First-principles data

We ran PBEsol0 on FrAg3S2 (P-3m1) and found that its calculated band gap is 3.61 eV.
When SnSi7 (P-4m2) is calculated with HSE12, the calculated band gap is 1.02 eV.
We ran HSE06 on MgZrO3 (magnesium zirconium trioxide) (R3c) and found that its calculated band gap is 6.51 eV.
We ran RS-DDH on BaYAgSTeSe (Cmc2_1) and found that its calculated band gap is 1.79 eV.
We ran r2SCAN on scandium gold germanide (ScAuGe) (F-43m) and found that its calculated band gap is 0.38 eV.
We ran HSE06 on intermetallic ZnLaAg2 (R-3m) and found that its calculated band gap is 0.00 eV.
We ran HSE06 on Mg2SeTe (P4/mmm) and found that its calculated band gap is 1.41 eV.
When CdAsP (I2_12_12_1) is calculated with GW (G0W0@PBE), the calculated band gap is 0.92 eV.
When BaZnOSe (P6_3mc) is calculated with evGW0@r2SCAN, the calculated band gap is 3.61 eV.
We ran HSEsol on intermetallic ScZn2 (Cmmm) and found that its calculated band gap is 0.00 eV.
We ran PBEsol on CaMg2H6 (P4/mmm) (+2.4% biaxial strain in the (110) plane) and found that its calculated band gap is 2.17 eV.
We ran PBEsol on intermetallic Ti4CuAg (P4/mmm) (constrained to the Ti4AuAg lattice) and found that its calculated band gap is 0.00 eV.
We ran SOGGA on Na2CdSTe (P3m1) and found that its calculated band gap is 1.36 eV.
When Sr3SSe2 (P-3m1) is calculated with r2SCAN, the calculated band gap is 2.69 eV.
When CdHg3STe3 (Amm2) (+1.6% equibiaxial strain in (001), other strain components zero) is calculated with r2SCAN, the calculated band gap is 0.00 eV.
We ran LDA on potassium zinc antimonide (KZnSb) (F-43m) and found that its calculated band gap is 0.00 eV.